First-principles data

According to PBE+D3(BJ), Al₂SeS in P6̄m2 has a hole effective mass (harmonic mean over directions) of 0.516 m_e, a polycrystalline shear modulus in the Voigt-Reuss-Hill approximation of 19.90 GPa, a polycrystalline Young's modulus (Hill) of 49.57 GPa, a C11 of 102.4 GPa and a C12 of 27.70 GPa.

At the r²SCAN level, Pb₂SnTiO₆ in Pmm2 shows a hole effective mass (harmonic mean over directions) of 0.637 m_e.

At the mBJ level, high quartz (SiO₂) (remark: doubtful) shows a hole effective mass (harmonic mean over directions) of 3.594 m_e.

At the PBEsol level, alpha-PbF2 in Pnma (+2.4% biaxial strain in the (001) plane) shows a hole effective mass (harmonic mean over directions) of 1.833 m_e, an E(ε) − E(0) of 3.683 meV per atom and a mean biaxial stress (tension positive) of 1.896 GPa.

According to PBEsol, SiGe₅ in P2₁ has a hole effective mass (harmonic mean over directions) of 0.256 m_e.

According to PBEsol, Al5BN6 in R3 (+1% biaxial strain in the (0001) plane, other dimensions held) has a hole effective mass (harmonic mean over directions) of 0.668 m_e, an E(ε) − E(0) of 3.175 meV per atom and a mean biaxial stress (tension positive) of 5.394 GPa.

At the PBEsol level, Ta₂O₅ in Cmmm ([010] axis strained uniaxially by +0.75%) shows a hole effective mass (harmonic mean over directions) of 2.151 m_e, an E(ε) − E(0) of 0.597 meV per atom and a uniaxial stress σ (positive in tension) of 2.010 GPa.

According to PBE, Pb4Nb2O9 in P-3m1 (at 2 GPa) has a hole effective mass (harmonic mean over directions) of 1.609 m_e.

At the r²SCAN level, AlYO₃ in P3m1 (at p = 4.5 GPa) shows a hole effective mass (harmonic mean over directions) of 1.289 m_e.

At the WC level, Sb₂FeGaO₆ in R3 (remark: doubtful: the k-points may have missed a band edge, or a crossing of bands) shows a hole effective mass (harmonic mean over directions) of 2.057 m_e.

According to PBEsol, BaSrPt₂O₆ in P6̄m2 (remark: doubtful) has a hole effective mass (harmonic mean over directions) of 1.798 m_e.

At the RPBE level, a two-dimensional (2D) nanosheet of Hf₃S₅Se (+0.75% in-plane biaxial strain) shows a hole effective mass (harmonic mean over directions) of 0.270 m_e, an E(ε) − E(0) of 0.815 meV per atom and an average in-plane stress (tensile positive) of 0.655 N/m.

At the LAK level, MgZnSe₂ in P4̄m2 (-0.5% biaxial strain parallel to (100)) shows a hole effective mass (harmonic mean over directions) of 0.454 m_e, an E(ε) − E(0) of 0.455 meV per atom and a mean biaxial stress (tension positive) of -0.599 GPa.

According to rev-vdW-DF2, Pb₂HfZrO₆ in R3m (at p = 6 GPa) has a hole effective mass (harmonic mean over directions) of 0.700 m_e.

According to PBEsol, InGa₂Al₂As₅ in R3m has a hole effective mass (harmonic mean over directions) of 0.118 m_e.

At the rev-vdW-DF2 level, Ga₃AlB₂N₆ in Cm (remark: doubtful) shows a hole effective mass (harmonic mean over directions) of 0.870 m_e.

According to rVV10, GeSb2S4 in R3m (+0.5% uniaxial strain along [0001]) (remark: doubtful: the gap is so narrow that the bands may be inverted) has a hole effective mass (harmonic mean over directions) of 0.406 m_e.

According to PBEsol, Pb₂AlTaO₆ in P4/mmm has a hole effective mass (harmonic mean over directions) of 0.489 m_e.

According to PBEsol, ScTlSe₂ in R3̄m has a hole effective mass (harmonic mean over directions) of 0.210 m_e.

At the RPBE+U level, calcite-type InBO₃ shows a hole effective mass (harmonic mean over directions) of 1.582 m_e.

At the LDA level, Sc₂GeSiO₇ in Cm (at the lattice parameters of In₂GeSiO₇) (remark: doubtful) shows a hole effective mass (harmonic mean over directions) of 2.896 m_e.

At the TPSS level, SrMg₂Bi₂ in P3̄m1 shows a hole effective mass (harmonic mean over directions) of 0.109 m_e.

According to PBE, AlGa₃P₄ in P4̄3m has a hole effective mass (harmonic mean over directions) of 0.234 m_e.

According to PBE+D3(BJ), GeSi₅N₈ in Pm (-1.5% biaxial strain parallel to (001)) has a hole effective mass (harmonic mean over directions) of 1.114 m_e.